Calculated properties

single interstitial Rh atom in a-CaMgSi$_2$O$_6$, charge +2 e, most stable site in each amorphous cell, cell-averaged / r2SCAN (remark: this method missed its lab check; a learned potential made the glass) / distance from Rh to its nearest atom 2.04 Å